First-principles data

Task: estimate the PET-MAD-S 1.6 (machine-learned potential) result for trigonal Hg7MgSSe7 (P3m1) (same cell size and shape as MgCd7SSe7).
Answer: lowest optical phonon at the zone centre (negative if imaginary) 13.28 cm⁻¹

Q: What does DFT-PBEsol give for orthorhombic ZrHf3CN3 (Pmm2)?
A: The lattice constant a is 3.216 Å, the lattice constant b is 4.536 Å, the lattice constant c is 6.432 Å, the density is 12.05 g/cm³ and the mean distance to the nearest neighbour is 2.256 Å.